Simulation summary

DD-PBE0 on HSE06 geometries predicts that Be on Al's site next to Mg on Al's site in wurtzite AlN (P63mc) (charge -1, spin 1/2, about Cs symmetry, nucleus: N with 1 Be at 1.83 Å, 2 Al at 1.90 Å and 1 Mg at 2.20 Å, with the most spin) has a ¹⁴N isotropic hyperfine coupling constant of 19.0 MHz, a nitrogen-14 anisotropic hyperfine parameter (A∥ − a)/2 of 31.7 MHz, a C_Q(¹⁴N) of 5.36 MHz and a net unpaired spin inside the atomic Voronoi polyhedron of 0.675 electrons.
HSE06 gives As on N's site next to Be on Ga's site in wurtzite GaN (P63mc) (charge 0, spin 1/2, about Cs symmetry, nucleus: N with 1 Be at 1.73 Å and 3 Ga at 1.94 to 1.98 Å, 3.02 Å from the atom with the most spin) a ¹⁴N isotropic hyperfine coupling constant of 10.8 MHz, a nitrogen-14 anisotropic hyperfine parameter (A∥ − a)/2 of 3.69 MHz, a net unpaired spin inside the atomic Voronoi polyhedron of 0.070 electrons, a s contribution to the site's PAW-sphere spin magnetisation of 0.004 electrons and an atomic p spin population ρ_p (PAW sphere) of 0.049 electrons.
HSE06 gives the vacancy–Si complex (v_B–Si_B) in hexagonal boron nitride (at the measured lattice, charge -3, spin 1/2, about C1 symmetry, nucleus: N with 3 B at 1.44 to 1.47 Å, 3.27 Å from the atom with the most spin) a ¹⁴N isotropic hyperfine coupling constant of 6.12 MHz, a nitrogen-14 anisotropic hyperfine parameter (A∥ − a)/2 of 1.29 MHz, a C_Q(¹⁴N) of -0.18 MHz, a nuclear quadrupole coupling asymmetry η of 0.06, a net unpaired spin inside the atomic Voronoi polyhedron of 0.032 electrons and a s contribution to the site's PAW-sphere spin magnetisation of 0.002 electrons.